LAK on r2SCAN geometries predicts that a Zn atom (bonded to 5 O; 3.45 Å from the defect) at an O vacancy holding one H (charge -1; as H on metal; the missing O was bonded to 1 In, 1 Ga and 2 Zn; nearest metals Zn at 1.5 Å, Ga at 1.7 Å, Zn at 2.0 Å, In at 2.6 Å and Ga at 3.5 Å) in amorphous InGaZnO_x (In/Ga/Zn molar ratio 1/3/6) (remark: such values missed their lab check; a learned potential made the glass; metals trap two of the electrons, and in HSE06 such forms are almost never as stable as charge +1) has a zinc-67 quadrupolar coupling C_Q of 13.4 MHz.
ωB97M-V//ωB97X-D3(BJ) predicts that the gas-phase ion-pair formation e⁻ + Rh(NMe2)3 → Rh(NMe2)2⁻ + NMe2⁺ (rearranged) + e⁻ (remark: not checked against measurements; far from the other functionals; a ground state's spin is unsure; spin-contaminated) has a thermodynamic threshold energy at 0 K of 6.97 eV.